Calculated properties

According to r2SCAN+rVV10, Ta(NtBu)(NEt2)3 adsorbed on amorphous Al2O3 with 7.2 F per nm² (coverage 0.45 × 10¹⁴ cm⁻², molecular state) (remark: one small patch, and a learned potential made the glass; the surface is metastable, as it has a lower form; a bond of the surface opens) has a deformation energy of the substrate of 1.66 eV, an E<sub>def</sub>(adsorbate) of 1.50 eV, a ΔE<sub>int</sub> of the deformed adsorbate and slab of -5.48 eV and a nonlocal correlation contribution to the adsorption energy (dispersion) of -1.01 eV.

At the r2SCAN+rVV10 level, Hf(OiPr)4 adsorbed on amorphous Si3N4 with 4.3 NH2 and 4.3 NH per nm² (coverage 0.43 × 10¹⁴ cm⁻², molecular state) (remark: partly dissociated, with a bond stretched by over 18%; one small patch, and a learned potential made the glass; the surface is metastable, as it has a lower form; a bond of the surface opens) shows a deformation energy of the substrate of 2.48 eV, an E<sub>def</sub>(adsorbate) of 1.67 eV, a ΔE<sub>int</sub> of the deformed adsorbate and slab of -6.13 eV and a nonlocal correlation contribution to the adsorption energy (dispersion) of -0.94 eV.

According to r2SCAN+rVV10, CH<sub>4</sub> adsorbed on α-cristobalite SiO<sub>2</sub>(101) with a mixed termination of 2.4 trimethylsiloxy and 2.4 OH nm⁻² (coverage 0.61 × 10¹⁴ cm⁻², molecular state) (remark: one of several forms of this termination) has a deformation energy of the substrate of 0.00 eV, an E<sub>def</sub>(adsorbate) of 0.00 eV, a ΔE<sub>int</sub> of the deformed adsorbate and slab of -0.22 eV, a nonlocal correlation contribution to the adsorption energy (dispersion) of -0.15 eV, a ZPE change on adsorption of 0.04 eV and a highest normal-mode wavenumber of the adsorbate in the harmonic approximation of 3148 cm^-1.

According to r2SCAN+rVV10, N<sub>2</sub>O on bare CoSi<sub>2</sub>(111) terminated by a Si-Co-Si trilayer (coverage 0.91 × 10¹⁴ cm⁻², molecular state) (remark: at best metastable, as a reacted form is lower in r2SCAN+rVV10) has a deformation energy of the substrate of 0.16 eV, an E<sub>def</sub>(adsorbate) of 3.91 eV, a ΔE<sub>int</sub> of the deformed adsorbate and slab of -5.65 eV, a nonlocal correlation contribution to the adsorption energy (dispersion) of -0.23 eV, a ZPE change on adsorption of 0.01 eV and a highest normal-mode wavenumber of the adsorbate in the harmonic approximation of 1402 cm^-1.

According to r2SCAN+rVV10, N<sub>2</sub> on clean monoclinic HfO<sub>2</sub>(-111) (coverage 0.76 × 10¹⁴ cm⁻², molecular state) has a deformation energy of the substrate of 0.02 eV, an E<sub>def</sub>(adsorbate) of 0.00 eV, a ΔE<sub>int</sub> of the deformed adsorbate and slab of -0.42 eV, a nonlocal correlation contribution to the adsorption energy (dispersion) of -0.12 eV, a ZPE change on adsorption of 0.04 eV and a highest normal-mode wavenumber of the adsorbate in the harmonic approximation of 2435 cm^-1.

According to r2SCAN+rVV10, ZrCp(NMe2)3 adsorbed on Si(111), with one H on each top Si atom (coverage 0.87 per nm², intact) has a deformation energy of the substrate of 0.02 eV, an E<sub>def</sub>(adsorbate) of 0.07 eV, a ΔE<sub>int</sub> of the deformed adsorbate and slab of -0.64 eV and a nonlocal correlation contribution to the adsorption energy (dispersion) of -0.54 eV.

According to r2SCAN+rVV10, atomic S adsorbed on Si0.5Ge0.5(100)-(2×1), with one H on each dimer atom (adsorbate loading of 0.82 per nm²) (remark: one random arrangement of the alloy; a bond of the surface opens) has a deformation energy of the substrate of 1.64 eV, a ΔE<sub>int</sub> of the deformed adsorbate and slab of -5.94 eV, a nonlocal correlation contribution to the adsorption energy (dispersion) of -0.13 eV, a ZPE change on adsorption of 0.05 eV and a highest normal-mode wavenumber of the adsorbate in the harmonic approximation of 506 cm^-1.

According to r2SCAN+rVV10, Co(CO)<sub>3</sub>(NO) over Ru(0001) partly covered by a (2×2) O adlayer of one-quarter monolayer in hcp threefold hollows (coverage 0.99 × 10¹⁴ cm⁻², molecular state) has a deformation energy of the substrate of 0.89 eV, an E<sub>def</sub>(adsorbate) of 2.58 eV, a ΔE<sub>int</sub> of the deformed adsorbate and slab of -7.02 eV and a nonlocal correlation contribution to the adsorption energy (dispersion) of -0.90 eV.

At the r2SCAN+rVV10 level, adsorbed methanol on the bare (110) surface of tungsten (coverage 0.88 × 10¹⁴ cm⁻², molecular state) shows a deformation energy of the substrate of 0.10 eV, an E<sub>def</sub>(adsorbate) of 0.03 eV, a ΔE<sub>int</sub> of the deformed adsorbate and slab of -1.18 eV, a nonlocal correlation contribution to the adsorption energy (dispersion) of -0.24 eV, a ZPE change on adsorption of 0.05 eV and a highest normal-mode wavenumber of the adsorbate in the harmonic approximation of 3659 cm^-1.

At the r2SCAN+rVV10 level, CH<sub>2</sub> on the bare TiN(100) surface (coverage 0.86 × 10¹⁴ cm⁻², molecular state) shows a deformation energy of the substrate of 0.32 eV, an E<sub>def</sub>(adsorbate) of 0.32 eV, a ΔE<sub>int</sub> of the deformed adsorbate and slab of -3.63 eV, a nonlocal correlation contribution to the adsorption energy (dispersion) of -0.16 eV, a ZPE change on adsorption of 0.20 eV and a highest normal-mode wavenumber of the adsorbate in the harmonic approximation of 2899 cm^-1.

At the r2SCAN+rVV10 level, trisilylamine adsorbed on Ir(111), with a quarter layer of O in fcc hollows (2×2) (coverage 0.98 per nm², intact) (remark: at best metastable, as a reacted form is lower in r2SCAN+rVV10) shows a deformation energy of the substrate of 0.20 eV, an E<sub>def</sub>(adsorbate) of 0.58 eV, a ΔE<sub>int</sub> of the deformed adsorbate and slab of -1.61 eV and a nonlocal correlation contribution to the adsorption energy (dispersion) of -0.73 eV.